First-principles data

- monoclinic HfO2 [P21/c], Zr on Hf's site next to a vacancy of O, charge -1, spin 1/2, on the O site with 4 Hf at a mean 2.20 Å, about C1 symmetry, nucleus: Hf with 7 O at 2.04 to 2.25 Å, 5.74 Å from the atom with the most spin: r2SCAN on HSE06 geometries net spin on the atom (in its Voronoi cell) 0.009 electrons